Simulation summary

Compound  Case  Functional  Remark  Result
P6₃mc phase of ZnO with 1.39% of its zinc atoms replaced by tin (5.9×10²⁰ cm⁻³)  periodic arrangement of neutral dopant atoms, cell size and shape as in the undoped r2SCAN bulk  DFT (r2SCAN)  not checked against measurements  average relative change in lattice parameter for an unconstrained cell 0.230 %; Δc/c upon cell relaxation 0.341 %; basal-plane strain upon cell relaxation 0.175 %; ratio of linear lattice strain to dopant concentration, ε/N 3.92 Å3; calculated strain-only band gap change ΔEg on doping -0.012 eV
InGaZnO₄ (R3m) doped with germanium to 7.7×10²⁰ atoms/cm³ (6.25% of the zinc sites)  crystal with separate Ga and Zn layers, periodically repeated neutral dopants, lattice parameters fixed at the undoped r2SCAN values  DFT (r2SCAN)  not checked against measurements  average relative change in lattice parameter for an unconstrained cell 0.217 %; Δc/c upon cell relaxation 0.349 %; basal-plane strain upon cell relaxation 0.151 %; ratio of linear lattice strain to dopant concentration, ε/N 2.83 Å3; calculated strain-only band gap change ΔEg on doping -0.028 eV
SnO2 (P42/mnm) with Ta on 3.12% of the Sn sites (8.6×10²⁰ cm⁻³)  periodic array of neutral dopants, at the undoped r2SCAN lattice  DFT (r2SCAN)  not checked against measurements  average relative change in lattice parameter for an unconstrained cell 0.160 %; Δc/c upon cell relaxation 0.154 %; basal-plane strain upon cell relaxation 0.163 %; ratio of linear lattice strain to dopant concentration, ε/N 1.86 Å3; calculated strain-only band gap change ΔEg on doping -0.055 eV
C-doped Ge (Fd-3m, 6.8×10²⁰ cm⁻³, 1.56 at.% substitutional C)  periodic arrangement of neutral dopant atoms, cell size and shape as in the undoped r2SCAN bulk  DFT (r2SCAN)  -  average relative change in lattice parameter for an unconstrained cell -0.579 %; ratio of linear lattice strain to dopant concentration, ε/N -8.47 Å3
Si3Ge (P-4m2) with Bi on 2.08% of the Si sites (7.5×10²⁰ cm⁻³)  ordered alloy, periodic array of neutral dopants, site beside 2 Si and 2 Ge, at the undoped r2SCAN lattice, site symmetry mm2  DFT (r2SCAN)  not checked against measurements; another form is close in energy, and other methods may prefer it; rough, as the carriers share unlike valleys  average relative change in lattice parameter for an unconstrained cell 0.361 %; Δc/c upon cell relaxation 0.443 %; basal-plane strain upon cell relaxation 0.320 %; ratio of linear lattice strain to dopant concentration, ε/N 4.79 Å3; calculated strain-only band gap change ΔEg on doping 0.018 eV
GaAs (space group F-43m) doped with 8.1×10²⁰ cm⁻³ Cd occupying 3.7% of the Ga sublattice  periodic arrangement of neutral dopant atoms, cell size and shape as in the undoped r2SCAN bulk  DFT (r2SCAN)  -  average relative change in lattice parameter for an unconstrained cell 0.253 %; ratio of linear lattice strain to dopant concentration, ε/N 3.11 Å3
1.5×10²¹ cm⁻³ Ga-doped Si₃Ge (P-4m2 host, Ge-site dopant fraction 12.5%)  ordered alloy, periodic dopants in charge state q = 0, undoped lattice parameters from r2SCAN  DFT (r2SCAN)  not checked against measurements  average relative change in lattice parameter for an unconstrained cell 0.020 %; Δc/c upon cell relaxation 0.085 %; basal-plane strain upon cell relaxation -0.012 %; ratio of linear lattice strain to dopant concentration, ε/N 0.13 Å3; calculated strain-only band gap change ΔEg on doping -0.004 eV
P42/mnm SnO₂ with [Mo_Sn] = 1.1×10²¹ cm⁻³ (4.17% of Sn sites)  periodic arrangement of neutral dopant atoms, cell size and shape as in the undoped r2SCAN bulk  DFT (r2SCAN)  not checked against measurements  average relative change in lattice parameter for an unconstrained cell -0.041 %; Δc/c upon cell relaxation 0.045 %; basal-plane strain upon cell relaxation -0.084 %; ratio of linear lattice strain to dopant concentration, ε/N -0.36 Å3; calculated strain-only band gap change ΔEg on doping 0.011 eV